## Cu15Se8 (space group Pmn21), element: Cu, temperature: 600, vacancies: 0
PET-MAD corrected by r²SCAN, by classical dynamics results
log Cu tracer diffusivity (or upper bound) in the defect-free crystal at 600 K: -5.12 log₁₀ of cm²/s

## cuprous sulfide (space group P4_32_12, No. 96), element: Cu, temperature: 600, vacancies: 0
PET-MAD corrected by r²SCAN+rVV10, by classical dynamics results
log Cu tracer diffusivity (or upper bound) in the defect-free crystal at 600 K: -4.95 log₁₀ of cm²/s
log σ_ion (or upper bound) for Cu in the ideal lattice from DFT-corrected MLIP MD at T = 600 K: 0.66 S/cm
Arrhenius barrier E_act for Cu diffusion in the ideal crystal, by MD with a DFT-corrected force field: 0.17 eV

## V12Cu7O33 (space group P-1, No. 2), element: Cu, temperature: 600, vacancies: 0
PET-OMat corrected by r²SCAN+U, by classical dynamics results
remark: an upper limit
log Cu tracer diffusivity (or upper bound) in the defect-free crystal at 600 K: -5.29 log₁₀ of cm²/s
log σ_ion (or upper bound) for Cu in the ideal lattice from DFT-corrected MLIP MD at T = 600 K: 0.22 S/cm

## NaCu5S3 (space group Cmcm), element: Cu, temperature: 600, vacancies: 0
PET-MAD corrected by r²SCAN, by classical dynamics results
log Cu tracer diffusivity (or upper bound) in the defect-free crystal at 600 K: -5.24 log₁₀ of cm²/s
log σ_ion (or upper bound) for Cu in the ideal lattice from DFT-corrected MLIP MD at T = 600 K: 0.09 S/cm
Arrhenius barrier E_act for Cu diffusion in the ideal crystal, by MD with a DFT-corrected force field: 0.16 eV